DFT results

Ni2InSn [Pmm2] by DFT (r2SCAN) (remark: metallic, and in good metals electrons carry most of the heat) => bulk over shear modulus 2.34, longitudinal sound speed 4.74 km/s, transverse sound speed 2.48 km/s, mean sound speed 2.77 km/s, Debye temperature 321 K, minimum lattice thermal conductivity 0.82 W/(m K)
NiRh₄Zn₂Ge [P4/mmm] by DFT (r2SCAN) (remark: metallic, and in good metals electrons carry most of the heat) => bulk over shear modulus 2.35, longitudinal sound speed 5.61 km/s, transverse sound speed 2.92 km/s, mean sound speed 3.27 km/s, Debye temperature 413 K, minimum lattice thermal conductivity 1.1 W/(m K)
NbRu₃Ge₂ [P4/mmm] by DFT (r2SCAN) (remark: metallic, and in good metals electrons carry most of the heat) => bulk over shear modulus 3.25, longitudinal sound speed 5.71 km/s, transverse sound speed 2.67 km/s, mean sound speed 3.01 km/s, Debye temperature 369 K, minimum lattice thermal conductivity 1.0 W/(m K)
Y₆GeAs₂S₃ [C2/m] by DFT (r2SCAN) (remark: metallic, and in good metals electrons carry most of the heat) => bulk over shear modulus 1.47, longitudinal sound speed 5.62 km/s, transverse sound speed 3.36 km/s, mean sound speed 3.72 km/s, Debye temperature 388 K, minimum lattice thermal conductivity 0.84 W/(m K)
Sc₂MgN [P6₃/mmc] by DFT (r2SCAN) (remark: metallic, and in good metals electrons carry most of the heat) => bulk over shear modulus 2.03, longitudinal sound speed 6.64 km/s, transverse sound speed 3.62 km/s, mean sound speed 4.04 km/s, Debye temperature 460 K, minimum lattice thermal conductivity 1.1 W/(m K)
paraelectric hexagonal YGaO₃ by DFT (r2SCAN) => bulk over shear modulus 2.32, longitudinal sound speed 7.14 km/s, transverse sound speed 3.74 km/s, mean sound speed 4.18 km/s, Debye temperature 538 K, minimum lattice thermal conductivity 1.5 W/(m K)
Ba₄N₂HCl [R3̄m] by r2SCAN+rVV10 => bulk over shear modulus 1.94, longitudinal sound speed 3.71 km/s, transverse sound speed 2.05 km/s, mean sound speed 2.28 km/s, Debye temperature 231 K, minimum lattice thermal conductivity 0.50 W/(m K)
Sr₂MgAu₄Zn₃ [P4̄m2] by DFT (r2SCAN) (remark: metallic, and in good metals electrons carry most of the heat) => bulk over shear modulus 4.55, longitudinal sound speed 3.11 km/s, transverse sound speed 1.28 km/s, mean sound speed 1.45 km/s, Debye temperature 155 K, minimum lattice thermal conductivity 0.40 W/(m K)
MgNi₂O₄ [Cmcm] by r2SCAN+U (remark: metallic, and in good metals electrons carry most of the heat) => bulk over shear modulus 2.17, longitudinal sound speed 7.52 km/s, transverse sound speed 4.01 km/s, mean sound speed 4.48 km/s, Debye temperature 643 K, minimum lattice thermal conductivity 2.0 W/(m K)
La₅Pb₃P [P6₃/mcm] by DFT (r2SCAN) (remark: metallic, and in good metals electrons carry most of the heat) => bulk over shear modulus 1.76, longitudinal sound speed 3.50 km/s, transverse sound speed 1.99 km/s, mean sound speed 2.22 km/s, Debye temperature 206 K, minimum lattice thermal conductivity 0.41 W/(m K)
Ti₂WB₆ [P6/mmm] by DFT (r2SCAN) (remark: metallic, and in good metals electrons carry most of the heat) => bulk over shear modulus 1.18, longitudinal sound speed 9.12 km/s, transverse sound speed 5.75 km/s, mean sound speed 6.33 km/s, Debye temperature 922 K, minimum lattice thermal conductivity 2.8 W/(m K)
CaMnAl₉ [P6₃/mmc] by DFT (r2SCAN) (remark: metallic, and in good metals electrons carry most of the heat) => bulk over shear modulus 3.91, longitudinal sound speed 5.91 km/s, transverse sound speed 2.58 km/s, mean sound speed 2.91 km/s, Debye temperature 332 K, minimum lattice thermal conductivity 0.90 W/(m K)
Hf₄Mn₃Ru [P4/mmm] by DFT (r2SCAN) (remark: metallic, and in good metals electrons carry most of the heat) => bulk over shear modulus 1.94, longitudinal sound speed 4.44 km/s, transverse sound speed 2.46 km/s, mean sound speed 2.74 km/s, Debye temperature 320 K, minimum lattice thermal conductivity 0.81 W/(m K)
FeRh₂Ir [I4/mmm] by DFT (r2SCAN) (remark: metallic, and in good metals electrons carry most of the heat) => bulk over shear modulus 1.90, longitudinal sound speed 5.72 km/s, transverse sound speed 3.18 km/s, mean sound speed 3.54 km/s, Debye temperature 442 K, minimum lattice thermal conductivity 1.2 W/(m K)
Y₄C₂TeSe [P6̄m2] by DFT (r2SCAN) (remark: metallic, and in good metals electrons carry most of the heat) => bulk over shear modulus 1.49, longitudinal sound speed 5.68 km/s, transverse sound speed 3.38 km/s, mean sound speed 3.74 km/s, Debye temperature 401 K, minimum lattice thermal conductivity 0.90 W/(m K)
Ca₄La₂As₃O₂ [I4/mmm] by DFT (r2SCAN) (remark: metallic, and in good metals electrons carry most of the heat) => bulk over shear modulus 1.64, longitudinal sound speed 5.24 km/s, transverse sound speed 3.04 km/s, mean sound speed 3.38 km/s, Debye temperature 353 K, minimum lattice thermal conductivity 0.78 W/(m K)